DFT results

At the r2SCAN+rVV10 level, a (20-1) slab of monoclinic Y2GeO5 (C2/c) shows a valence band maximum below the vacuum level of 6.63 eV.

According to r2SCAN meta-GGA, a (100) slab of orthorhombic SnTi2O6 (Pnnm) has a valence band maximum below the vacuum level of 7.98 eV.

At the r2SCAN meta-GGA level, a (10-12) slab of trigonal ZnCa2O3 (P-3m1) shows a valence band maximum below the vacuum level of 4.37 eV.

According to r2SCAN+rVV10, a (100) slab of cubic In5Se8 (F-43m) has a valence band maximum below the vacuum level of 5.89 eV.

According to r2SCAN+rVV10, a (001) slab of tetragonal BaO2 has a valence band maximum below the vacuum level of 4.64 eV.

According to r2SCAN meta-GGA, a (10-11) slab of trigonal Y2O4 (P-3m1) has a valence band maximum below the vacuum level of 5.36 eV.

According to r2SCAN meta-GGA, a (001) slab of triclinic DyPSe4 (P-1) (remark: 4f levels left out) has a valence band maximum below the vacuum level of 6.25 eV.

At the r2SCAN meta-GGA level, a (102) slab of monoclinic NpCuS2 (P2_1/c) shows a valence band maximum below the vacuum level of 3.88 eV.